{"compound": "CuPdSn₄", "space_group": "Fmmm, orthorhombic", "system": "Sn_Pd⁰, 24-atom cell, from the pure elements", "method": "DFT (PBEsol)", "remark": "doubtful", "formation energy [eV]": 2.24}
{"compound": "ordered InSn₀.₅Ge₀.₅Te₂", "space_group": "P2/m, monoclinic", "system": "V_Ge⁰, 32-atom cell, from the pure elements", "method": "DFT (PBEsol)", "formation energy [eV]": 0.18}